Simulation summary

Compound, Symmetry, Theory, Remark, Enthalpy of mixing ΔH_mix from the Pmmm end members TiSiO₄ and SnSiO₄ [meV/atom]
TiSnSi₂O₈, "Pmmm, no. 47", rigid-ion Morse (force field), doubtful: the cell and its end members may not have kept one structure, 7.756